Computed values

- Mg$_2$CuGaSe$_4$ (No. 82): MACE-MPA-0+D3(BJ) (machine-learned potential) E$_{form}$ -0.8 eV/atom
- Rb$_2$GeClBr$_3$ (No. 71): WC E$_{form}$ -1.5 eV/atom
- HfNi4Zn2Ge (P4/mmm): vdW-DF2 E$_{form}$ -0.2 eV/atom
- BaAg$_2$SnSe$_3$Te (No. 1): MS-B86bl E$_{form}$ -0.7 eV/atom
- InAgS (No. 166): DFT-r2SCAN E$_{form}$ -0.1 eV/atom
- AgGaGeSe$_4$ (No. 82): vdW-DF-C09 E$_{form}$ -0.3 eV/atom
- MgSr (No. 221): BLYP E$_{form}$ -0.1 eV/atom
- CsCaI$_3$ (No. 63): MACE-MPA-0 (machine-learned potential) E$_{form}$ -1.8 eV/atom
- FeIr3Ga4 (Im-3m): DFT-PBEsol E$_{form}$ -0.3 eV/atom
- Hf2TaMoS8 (P3m1): rVV10 E$_{form}$ -1.3 eV/atom
- Hf$_2$Zr$_2$NbN$_5$ (No. 166): PET-OMat-S (machine-learned potential) E$_{form}$ -1.7 eV/atom
- Pb$_2$OPo (No. 129): BEEF-vdW E$_{form}$ -0.6 eV/atom
- LaRuAl (No. 12): DFT-r2SCAN E$_{form}$ -0.5 eV/atom
- Sr2ZnN2O8 (C2/m): optPBE-vdW (remark: doubtful: it includes the strain energy of another functional's geometry) E$_{form}$ -1.3 eV/atom
- Sc$_4$CSeS$_2$ (No. 2): DFT-PBEsol E$_{form}$ -1.7 eV/atom
- Ge$_4$Sn$_2$STe$_5$ (No. 156): DFT (LDA) E$_{form}$ -0.2 eV/atom
- Pt$_3$ZrTeSe$_7$ (No. 156): MS1 (remark: doubtful: it includes the strain energy of another functional's geometry) E$_{form}$ -0.6 eV/atom
- VTaMnGe (No. 216): DFT-PBEsol E$_{form}$ 0.0 eV/atom
- PbIn$_2$Se$_2$Te$_2$ (No. 119): WC (remark: doubtful: it includes the strain energy of another functional's geometry) E$_{form}$ -0.2 eV/atom
- In$_3$GaSb$_4$Se$_4$Te$_8$ (No. 6): rev-vdW-DF2 E$_{form}$ -0.2 eV/atom
- LaCoZn$_6$ (No. 123): DFT-HSE06 (remark: not the ground state) E$_{form}$ -0.2 eV/atom
- layered perovskite Sr2MoO4 (I4/mmm): RPA@r2SCAN E$_{form}$ -2.7 eV/atom
- CsInBiH (No. 156): DFT-r2SCAN E$_{form}$ -0.4 eV/atom
- Al$_2$Ga$_2$Se$_3$Te$_3$ (No. 10): rev-vdW-DF2 E$_{form}$ -0.4 eV/atom
- NiCuAl$_2$ (No. 44): MS-PBEl E$_{form}$ -0.3 eV/atom
- CrPb (No. 198): DFT-PBEsol (remark: not the ground state) E$_{form}$ 0.8 eV/atom
- Sb4TeSe3Br4 (P3m1): PET-OMAD-S+D3(BJ) (machine-learned potential) E$_{form}$ -0.5 eV/atom
- ordered Ga$_{0.5}$Al$_{0.5}$S (No. 187): r2SCAN+D3(BJ) E$_{form}$ -0.9 eV/atom
- SnPb$_5$S$_6$ (No. 10): DFT-r2SCAN E$_{form}$ -0.6 eV/atom
- MgSn4Se5 (I4/m): LAK E$_{form}$ -0.5 eV/atom
- La$_3$PdNi$_2$ (No. 123): DFT (LDA) (remark: doubtful: it includes the strain energy of another functional's geometry) E$_{form}$ -0.3 eV/atom
- Ag$_2$AuAl (No. 123): DFT-HSE06 E$_{form}$ -0.1 eV/atom